- tetragonal NaCuC₂ (P4/mmm), -2% equibiaxial strain in (110): DFT (PBEsol) (remark: doubtful) mean electronic dielectric constant ε∞ 5.139, static refractive index n(0) averaged over directions 2.267
- monoclinic MoSTe (Cm), +3% strain along the [010] axis, no transverse cell relaxation: HSE06+D3(BJ) calculated Eg 1.04 eV
- CuAl2-type Ta₂Ni (I4/mcm): HSE06 hybrid DFT (remark: doubtful: it includes the strain energy of another functional's geometry) E_form -0.22 eV/atom
- ScPd5S (P4/mmm): DFT (PBEsol) bulk resistivity at room temperature 44.4 micro-ohm cm
- cubic BN (F4̄3m), +1.5% shear deformation between [110] and [001]: r2SCAN meta-GGA lowest zone-center optical phonon frequency (negative if imaginary) 1019 cm-1, isotropic average of the lattice thermal conductivity tensor at room temperature 807.4 W/(m K), average κL at room temperature (isotopically pure) 1805 W/(m K) [experiment: unstrained BN (cubic, F-43m): thermal conductivity 6 W/(cm K) (polycrystal)]
- Ge2Sn2Si3C (Amm2): HSE06 hybrid DFT polycrystalline shear modulus in the Voigt-Reuss-Hill approximation 56.24 GPa, Hill-averaged Young's modulus 137.3 GPa, Γ-point frequency of the computational cell's topmost phonon branch 561.3 cm-1, Poisson's ratio (Voigt–Reuss–Hill average) 0.221, calculated Vickers hardness (empirical relation) 8.492 GPa, isotropic aggregate VP 5.811 km/s
- orthorhombic InGa₃As₄ (Pmm2), -1% equibiaxial strain in (010): DFT (PBEsol) (remark: doubtful: the gap is so narrow that the bands may be crossed or inverted) calculated Eg 0.11 eV [experiment: In0.25Ga0.75As (alloy, F-43m): band gap 1.18 eV (film, strained on GaAs, optical measurement)]
- chalcopyrite MgSnP₂, +3.6% strain along the [110] axis, no transverse cell relaxation: DD-RSH-CAM calculated lowest direct bandgap 1.877 eV
- cubic NaAg₃HfS₄ (P4̄3m), +1.12% shear deformation between [001] and [110]: r2SCAN meta-GGA lowest zone-center optical phonon frequency (negative if imaginary) 35.14 cm-1, mean electronic dielectric constant ε∞ 4.636, static refractive index n(0) averaged over directions 2.153
- rhombohedral Ga₄SiGe₃O₁₄ (R3̄m): MACE-MPA-0 (machine-learned potential) E_form -1.84 eV/atom
- YPd2Al3 (P6/mmm), +3% biaxial strain in the (10-10) plane: HSE06 hybrid DFT calculated Eg 0.00 eV
- rhombohedral Sc₂SnN (R3̄m): r2SCAN+D3(BJ)-ATM N(E) within ~0.2 eV of EF 0.281 states/eV per atom, avg. Fermi velocity vF 5.889 10⁵ m/s
- tetragonal Rb₃O₄F (I4/mmm): HSE06 hybrid DFT C33 45.24 GPa, C44 5.16 GPa, Poisson's ratio (Voigt–Reuss–Hill average) 0.300, isotropic aggregate VP 3.214 km/s, polycrystalline transverse sound velocity 1.717 km/s, Debye temperature derived from elastic moduli 207.9 K
- Mg4ZnS3Se2 (R3m): PET-OMAD-S (machine-learned potential) C44 13.87 GPa, Poisson's ratio (Voigt–Reuss–Hill average) 0.356, isotropic aggregate VP 5.107 km/s, polycrystalline transverse sound velocity 2.417 km/s, Debye temperature derived from elastic moduli 283.9 K
- monoclinic Al₃GaS₄Se₂ (Cm): SevenNet-0 (machine-learned potential) lowest zone-center optical phonon frequency (negative if imaginary) 58.30 cm-1
- trigonal Ti₅HfCN₅ (P3m1): r2SCAN meta-GGA volume 10.0 Å3/atom